Simulation summary

An O atom (in CH3AlClO3; bonded to 2 O) of the adsorbed product of the step O-AlMeCl* + O3 → O-AlCl(CH2-OOOH)* (earlier: AlMe2Cl monomer binds at O-H and loses Me as CH4) on hydroxylated α-Al2O3(0001), with 15.3 bridging OH per nm² (coverage 0.73 per nm²) was studied in r2SCAN ΔSCF on r2SCAN+rVV10 geometries (remark: not checked against measurements; the product may have lower forms), where its initial-state part of the O 1s shift (relative to O bonded to 2 O in gaseous O3) equals -6.19 eV. An O atom (bonded to 2 Si at 1.63 Å with an angle of 144°; 3.1 Å from the defect's centre; 1.0 Å into the Si from the interface) at a Si dangling bond (backed by three Si, a model of the Pb1 centre) with B in place of the Si (charge -1; spin moment 1 μB; 1.0 Å into the Si from the interface) in a stack of SiO2 on Si(001) was studied in PBEsol ΔSCF on HSE06 geometries (remark: atoms' shifts narrowly missed their lab check; one small model of the interface), where its initial-state part of the defect-induced O 1s BE shift (same atom, with vs. without the defect) equals -0.65 eV and its final-state relaxation contribution to the O 1s BE shift vs. the same atom with no defect equals -0.06 eV. An O atom (in C9H17N2O3Ti; bonded to 2 O) of the adsorbed product of the step O-Ti(C5H5)(NMe2)2* + O3 → O-Ti(NMe2)2(C5H5O3)* (earlier: TiCp(NMe2)3 binds at O-H and loses NMe2 as HNMe2) on α-cristobalite SiO2(101) surface with 4.9 single silanol groups per nm² (adsorption density 0.61 nm⁻²) was studied in r2SCAN ΔSCF on r2SCAN+rVV10 geometries (remark: its lab check passed, but had no case like this; the product may have lower forms), where its initial-state part of BE(O 1s) − BE(substrate O 1s) equals 3.07 eV. Within r2SCAN ΔSCF on r2SCAN+rVV10 geometries, a surface O atom (bonded to H and 3 La; 0.3 Å below the adsorbate-free surface's top heavy atom) beside the adsorbed product of the step O-H* + TaCl5 → O-TaCl4* + HCl on hydroxylated hexagonal La2O3(0001), with 10.0 OH per nm² (coverage 0.83 per nm²) (remark: its lab check passed, but had no case like this; one of several forms of this termination; the surface is metastable, as it has a lower form; the substrate's O line converged slowly; the product may have lower forms) is found to have an initial-state part of BE(O 1s) − BE(substrate O 1s) of 0.82 eV. An O atom (bonded to C, and to Zr of the surface; O-C 1.29 Å, O-surface Zr 2.16 Å) of intact adsorbed CoCp(CO)2 on bare monoclinic ZrO2(-111) (coverage 0.75 per nm²) was studied in r2SCAN ΔSCF on r2SCAN+rVV10 geometries (remark: not checked against measurements), where its initial-state part of the O 1s shift (relative to O bonded to C in gaseous CoCp(CO)2) equals -1.51 eV. An O atom (in a molecule with no bond to the surface; bonded to C; accepting an H bond from N, accepting an H bond from O) of intact adsorbed 2,2,6,6-tetramethyl-3,5-heptanedione (enol) on β-Si3N4(0001) (6.0 NH2/nm², 6.0 NH/nm²) (adsorption density 0.67 nm⁻²) was studied in r2SCAN ΔSCF on r2SCAN+rVV10 geometries (remark: not checked against measurements), where its initial-state part of the O 1s shift (relative to O bonded to C in gaseous Hthd) equals 0.13 eV.